Computed values

Within hybrid DFT (HSE06), a vanadium atom occupying a hafnium lattice site in Al4Hf2NbC6 (No. 166) (on 1 of 8 sublattice sites) (remark: doubtful) is found to have a substitution energy of 2.29 eV. Within hybrid DFT (HSE06), Ta7Ni6 (No. 166) (remark: doubtful: it includes the strain energy of another functional's geometry) is found to have an enthalpy of formation of -0.20 eV atom⁻¹. Within MACE-MPA-0 (machine-learned potential), BaSrAg8Zn2 (No. 187) is found to have a K0 of 50 GPa. Within DFT-PBEsol, HfZr2Co4Si4 (Imm2) is found to have a volume per atom of 13.7 Å^3/atom. Within DFT-PBEsol, Cd_{In} in InGa3P3Sb (No. 6) (on 1 of 4 sublattice sites) (remark: doubtful) is found to have a substitution energy of 0.51 eV. Within AM05, Fe3Co4 (No. 139) is found to have a net spin moment of 2.11 μ_B/atom. Within DFT (r2SCAN), MgSc2Ni (P4/mmm) is found to have an enthalpy of formation of -0.28 eV atom⁻¹. The (001) surface of CaPtH4 (No. 71) (t_film = 10.2 Å) was studied in hybrid DFT (HSE06), where its specific surface energy equals 0.16 J m⁻². Bi3Te2Se2 (C2/m) was studied in PET-OMat-S (machine-learned potential), where its enthalpy of formation equals -0.24 eV atom⁻¹. Within DFT (r2SCAN), P substituting for N (site 4 of 5) in Nb4V2CN5 (P3m1) (1 in 20) is found to have a cell parameter a of 2.956 angstrom, a lattice parameter c of 16.32 angstrom, a ⟨dNN⟩ (dopant site, 7-fold coordination) of 2.344 angstrom and an atomic volume change ΔΩ/Ω0 of 2.219 %. The (10-10) surface of Hf3Cu4Si2 (No. 189) (t_film = 21.6 Å) was studied in hybrid DFT (HSE06), where its calculated energy band gap equals 0.00 eV. Within rev-vdW-DF2, K_{Sr} in SrZnF5 (No. 15) (on 1 of 4 sublattice sites) (remark: doubtful: it includes the strain energy of another functional's geometry) is found to have a substitution energy of 6.65 eV. Neutral Te_{i} in Zn6S3Se2Te (No. 8) (36-atom host supercell, chemical potentials taken from the elemental phases) was studied in PET-MAD-S 1.6 (machine-learned potential), where its E_f equals 3.24 eV. The (100) surface of Sc3Sb2Te (No. 12) (t_film = 14.5 Å) was studied in DFT (r2SCAN), where its work function φ equals 3.57 eV. Within TM, hcp Ba is found to have a calculated energy band gap of 0.00 eV. In the lab, Ba (bcc, Im-3m) shows a band gap of 0 eV (a metal, no gap). Within hybrid DFT (HSE06), Sb_{Pd} in pyrite-type PdN2 (No. 205) (on 1 of 8 sublattice sites) is found to have a calculated gap between the highest occupied and lowest unoccupied levels of 0.000 eV. A neutral Se vacancy (site 5 of 7) in Hf3SnSSe7 (P3m1) (36-atom cell) was studied in r²SCAN+D3(BJ) (remark: doubtful: the moment doesn't fit the electron count, so bands are partly filled on this k-mesh), where its net spin magnetic moment per cell equals 1.624 μ_B and its maximum site-projected spin moment equals 0.250 μ_B. Within DFT (r2SCAN), the (110) surface of RhNi4Al5 (No. 123) (t_film = 6.1 Å) is found to have an average nearest-neighbor distance of 2.448 angstrom, a slab thickness between the outermost nuclei of 4.309 angstrom and a minimum distance between any two atoms of 2.371 angstrom. A nanosheet of Ta2W2O11 (No. 166) (1-layer slab) was studied in HSE06+D3(BJ), where its calculated min. direct gap equals 4.415 eV. Within PBEsol+D3, neutral Cu_{i} in RbGaF3 (No. 1) (cell size N_atoms = 30) is found to have a net spin magnetic moment per cell of 1 μ_B and a maximum site-projected spin moment of 0.173 μ_B. Within DFT (r2SCAN), the (11-20) surface of KAsSeO6 (No. 149) (t_film = 7.3 Å) is found to have a specific surface energy of 0.59 J m⁻². Within DFT (r2SCAN), the (110) surface of IrSbAs (No. 14) (t_film = 8.5 Å) is found to have a work function φ of 4.66 eV. Within optPBE-vdW, the (100) surface of NbVO5 (No. 129) (t_film = 10.2 Å) is found to have an IP of 7.49 eV. Bi_{Te} (site 3 of 3) in In2Sb2Se3Te3 (No. 1) (on 1 of 9 sublattice sites) was studied in OFR2, where its mean density of states in a window of roughly ±0.4 eV centred on EF equals 0.289 states/eV per atom. Within r²SCAN+D3(BJ), neutral Te_{S} in InGaSTe (No. 187) (cell size N_atoms = 32) is found to have a calculated gap between the highest occupied and lowest unoccupied levels of 0.015 eV. Within rVV10, a nanosheet of TiMo2S3Se3 (No. 8) (1-layer slab) is found to have an enthalpy of formation of -0.77 eV atom⁻¹. The (100) surface of SrAuGa2Sn (No. 44) (t_film = 4.4 Å) was studied in PET-MAD-S 1.6 (machine-learned potential), where its specific surface energy equals 0.72 J m⁻². Within DFT-PBEsol, the (010) surface of CsMgTlTe2 (No. 12) (t_film = 9.4 Å) is found to have an IP of 4.31 eV. A sheet of ZrSnSe4 was studied in hybrid DFT (HSE06) (remark: doubtful), where its IP equals 5.89 eV. Within BEEF-vdW, Ba_{Cs} in CsCl2 (No. 139) (on 1 of 10 sublattice sites) is found to have a net spin magnetic moment per cell of 1.001 μ_B and a maximum site-projected spin moment of 0.387 μ_B. Within DFT (r2SCAN), the (100) surface of Ba3Sr2Ca (No. 65) (t_film = 9.9 Å) (remark: doubtful) is found to have a mean density of states in a window of roughly ±0.2 eV centred on EF of 1.390 states/eV per atom. V2Ni3 (No. 63) was studied in DFT-PBEsol, where its enthalpy of formation equals -0.19 eV atom⁻¹.